Computed values

Crystal & Space group & Case & Functional & Remark & Electron affinity (EA) [eV] \\
\hline
Na2PdSe2 & Cmc21 & (100) surface, 7.4 Å film & DFT-PBEsol & - & 3.38 \\
KIrS2 & - & (11-20) film, about 11 Å thick (on the ordered crystal's own axes), with Ag for the outermost K & optPBE-vdW & - & 4.73 \\
MgCdSSe(11-20) surface & P3m1 & 10.4 Å thin film & mBEEF & - & 3.75 \\
SrIn2SnO6 & R-3 & (11-20) surface, 11.1 Å film & DFT (r2SCAN) & - & 4.37 \\
ordered In₀.₆Al₀.₄Sb(100) surface & I-4m2 & 6.8 Å thin film & DFT (LDA) & - & 4.75 \\
YInSe₃(100) surface & P2₁/m & 13.9 Å thin film & DFT-PBEsol & - & 3.88 \\
germanium selenide & - & Al incorporated on the Ge sublattice in a sheet, 3.7% Al-doped & DFT (LDA) & doubtful & 3.86 \\
CrAsTe(001) surface & P2₁3 & 6.3 Å thin film & DFT (r2SCAN) & - & 4.67 \\
RbK₂Cl₃(010) surface & Immm & 6.4 Å thin film & DFT (r2SCAN) & - & 0.78 \\
Ba₂SnTe₃(001) surface & C2/c & 9.0 Å thin film & hybrid DFT (HSE06) & - & 1.90 \\
Na3Ba3As2Bi & P-62m & (10-10) surface, 7.1 Å film & DFT-PBEsol & - & 2.10 \\
NbS₂Br₂ & - & 2D sheet & DFT-PBEsol & - & 4.01 \\
arsenic triselenide & - & 2D sheet & DFT-PBEsol & - & 4.44 \\
Sc₂Sb₂Se₃Te₃ & - & 2D sheet & hybrid DFT (HSE06) & doubtful & 4.08 \\
Mn2CoO6 & C2/m & sheet, 1 layer & DFT (r2SCAN) & not the ground state & 7.67 \\
KUF₆(11-20) surface & R-3 & 7.7 Å thin film & DFT-PBEsol & - & 5.23 \\